Calculated properties

With r2SCAN meta-GGA, we obtain for scandium substituting for hafnium in HfSn3S7Te (No. 156) (on 1 of 4 sublattice sites) (remark: doubtful: it includes the strain energy of another functional's geometry) a ΔE_sub of 0.47 eV.

With r2SCAN meta-GGA, we obtain for bismuth substituting for tin (4-fold site) in Ca2Rh4Sn3Sb (No. 21) (on 1 of 9 sublattice sites) a ΔE_sub of 0.84 eV.